Computed values

| crystal | space group | system | method | remark | valence band maximum below the vacuum level [eV] |
|---|---|---|---|---|---|
| (010)-oriented CdPbOCl₂ surface | P2₁/c, No. 14 | 6.0-Å-thick slab | r2SCAN meta-GGA | - | 7.19 |
| Bi₂STeI₂ | Pm, No. 6 | 2D form, 2-layer slab | rVV10 | doubtful | 6.28 |